crystal, system, theory, remark, result
silicon-rich hydrogenated amorphous silicon nitride (SiN:H) with 13% H (modelled as Si52N56H16), "reaction Si-H + HF → Si-F + H2 of one molecule with one Si-H bond, at the bond with the lowest transition state found", rev-vdW-DF2 on r2SCAN+rVV10 geometries, "barely checked against measurements; the glass is a bond-switching model; probably about 0.2 eV too low, to judge by coupled cluster on molecules", activation energy relative to the molecule's lowest-energy state next to the bond 1.08 eV
OH-terminated amorphous SiO2 (4.1 OH nm⁻²), "isopropoxodimethylaluminium adsorbed on a full inhibitor layer of acetic acid (bound by AcOH + OH* → C2H3O2* + H2O; 3.4 per nm²), less one molecule per cell,, lateral cell area: 1.45 nm²", optB88-vdW//r2SCAN+rVV10, not checked against measurements; one patch of a glass that a learned potential made; the slab has a lower form, "molecular E_ads, negative for exothermic adsorption -1.47 eV"
a-In–Ga–Zn–O with cation ratio In:Ga:Zn = 1:2:1, "O atom (neighbours Ga at 1.91 Å (which has 5 O), Zn at 2.00 Å (4 O), In at 2.08 Å (5 O), Zn at 2.27 Å (5 O)), quenched structure 3, no defects, broadening of 1 eV, energy axis shifted so the ZnO peak matches experiment", r2SCAN with half a core hole, not checked against measurements; a learned potential made the glass, O K-edge XAS cross section at the maximum of the sole peak 1.56 Mb
Mo replacing Ni at a (110) twin boundary in NiSi (MnP-type), 2.94 solutes per nm² of boundary, r2SCAN + Landauer transport, this method missed its lab check on pure metals' clean boundaries; may not be converged, RA_doped − RA_clean 0.76 fΩ m²; area-specific resistance 1.93 fΩ m²; mean probability of electron backscattering at the interface 53.9 %; Landauer conductance divided by cross-sectional area 0.2789 ×10¹⁵ S/m²